First-principles data

Task: estimate the r2SCAN result for an O atom (of a hydroxyl; neighbours Ga at 1.94 Å (which has 4 O), Zn at 2.19 Å (4 O), Zn at 2.21 Å (4 O); H at 0.989 Å; 0.99 Å from the defect) at interstitial H (charge +1; as a hydroxyl; nearest metals Ga at 2.4 Å, Ga at 2.6 Å, Zn at 2.7 Å, Zn at 2.9 Å and In at 3.2 Å) in underdense amorphous InGaZnO4 of density 4.75 g/cm³ (remark: not checked against measurements; a learned potential made the glass; without the cell's charged background, about 0.2 eV higher per unit of positive charge; with the core hole its sign may differ).
Answer: initial-state chemical shift of the O 1s binding energy from its mean in the defect-free film 1.18 eV and O 1s BE shift (initial state only, same atom, defective minus pristine) 1.69 eV

Q: What does r²SCAN on r²SCAN+rVV10 geometries give for a surface O atom (bonded to H and Si; donating an H bond to S; 1.3 Å below the adsorbate-free surface's top heavy atom) beside reacted EtSH (split into C2H5S (on Si) and H (on O)) on dried amorphous SiO2 surface with strained, exposed Si and a free OH density of 1.4 nm⁻² (at a coverage of 0.69/nm²) (remark: one small patch, and a learned potential made the glass; the surface is metastable, as it has a lower form; other products may be lower)?
A: The net Bader charge of the oxygen atom in the ground state is -1.53 e and the Bader charge of O with the core hole (hole charge included) is -0.89 e.

Q: What does rev-vdW-DF2 give for CH3CNHCH3 on Ru(0001)?
A: The net QTAIM charge on the adsorbate is -0.26 e, the work function change upon adsorption at one adsorbate per 1.02 nm² is -0.93 eV and the highest-frequency harmonic mode of the adsorbate is 3272 cm⁻¹.

Task: estimate the r²SCAN+rVV10 result for an unsupported (111) nanosheet comprising 5 cationic layers of m-HfO2 (P21/c) (1×2 lateral cell, bare surfaces) (remark: not checked against measurements).
Answer: in-plane surface stress τ in the direction of the 7.26 Å cell vector (positive in tension) 4.87 N/m, surface stress ⊥ 7.26 Å cell edge (+ tensile, − compressive) 2.11 N/m and magnitude of the surface shear stress along the 7.26 Å cell edge 1.44 N/m